Computed values

* Sc6AlTe2 in P-62m, no. 189: r2SCAN DOS(EF) 0.75 per eV per atom